Computed values

## TaTi4S7Se3 (P3m1), on the lattice of TaSn4S7Se3
rev-vdW-DF2 results
density of states N(E) averaged over approximately E$_{F}$ ± 0.4 eV: 0.605 states/eV per atom